vacuum-separated HfO2 (101) slab containing 8 cation planes and constructed from the non-centrosymmetric orthorhombic structure (space group Pca2_1), c as the polar axis, unpassivated
functional: r2SCAN+rVV10
remark: this method missed its lab check; it may have no barrier to the lower form; only metastable
percent change in the distance between cation planes 1 and 2 with respect to the bulk (counting from the positively polarized surface): -25.2 %
percent change in the distance between cation planes 2 and 3 with respect to the bulk (counting from the positively polarized surface): 11.8 %
percent change in the distance between cation planes 3 and 4 with respect to the bulk (counting from the positively polarized surface): -2.9 %
percent change in the distance between cation planes 4 and 5 with respect to the bulk (counting from the positively polarized surface): 1.2 %
percent change in the distance between cation planes 5 and 6 with respect to the bulk (counting from the positively polarized surface): 2.6 %
percent change in the distance between cation planes 6 and 7 with respect to the bulk (counting from the positively polarized surface): 7.0 %

a free-standing (110) film of 6 cation layers cut from tetragonal (P42/nmc) ZrO2, indexed on a 3.6 × 3.6 × 5.2 Å cell, with 1 × (O replaced by 2 F) on each face per 26 Å² cell
functional: r2SCAN+rVV10
remark: not checked against measurements; it may have no barrier to the lower form; only metastable
relative change in interlayer spacing from the bulk value for cation layers 1 and 2 (layer 1 at the face with the higher vacuum level): 2.1 %
relative change in interlayer spacing from the bulk value for cation layers 2 and 3 (layer 1 at the face with the higher vacuum level): 0.0 %
relative change in interlayer spacing from the bulk value for cation layers 3 and 4 (layer 1 at the face with the higher vacuum level): 0.4 %
relative change in interlayer spacing from the bulk value for cation layers 4 and 5 (layer 1 at the face with the higher vacuum level): -0.1 %
relative change in interlayer spacing from the bulk value for cation layers 5 and 6 (layer 1 at the face with the higher vacuum level): 2.4 %